* Li2HfAl9 in No. 123: r2SCAN meta-GGA bare conduction-electron plasma energy E_p 5.59 eV, smallest principal Drude plasma energy ħω_p 4.58 eV, energy of the lowest plasmon mode 15.58 eV, plasmonic figure of merit −ε′/ε″ at 633 nm 0.31, percentage of solar radiation absorbed by an opaque slab 30 %, VLT (10 nm film) 10 %
* La3RhIrPdSn3 in P-6: r2SCAN meta-GGA electric field gradient V_zz at La 7.81 ×10²¹ V/m², lanthanum electric field gradient (EFG) asymmetry parameter 0.97, magnitude of e²qQ/h at the La site 38.9 MHz, highest pure quadrupole resonance frequency of lanthanum 7.50 MHz, electric field gradient V_zz at Rh 1.16 ×10²¹ V/m², rhodium electric field gradient (EFG) asymmetry parameter 0.00